Calculated properties

Al2CuY3 [P4/mmm, tetragonal] was studied in r2SCAN, where its imaginary part of the interband dielectric function at 3 eV equals 13 and its imaginary part of the interband dielectric function at 5 eV equals 6.3.
Within r2SCAN, Sn3FeY [Amm2, orthorhombic] is found to have an yttrium electric field gradient (Vzz) of -1.47 ×10²¹ V/m², an EFG asymmetry parameter η at the Y site of 0.60, an iron electric field gradient (Vzz) of -1.28 ×10²¹ V/m² and an EFG asymmetry parameter η at the Fe site of 0.39.
Within r2SCAN, Ga2PtZr [Cmcm, orthorhombic] is found to have a bulk modulus K of 155 GPa.
GaMg12Ca16 [Cm, monoclinic] was studied in r2SCAN, where its distance between nearest magnesium atoms equals 3.06 angstrom, its minimum Mg–Ga interatomic distance equals 3.12 angstrom, its minimum Ca–Ga interatomic distance equals 3.20 angstrom, its minimum Ca–Mg interatomic distance equals 3.40 angstrom and its distance between nearest calcium atoms equals 3.45 angstrom.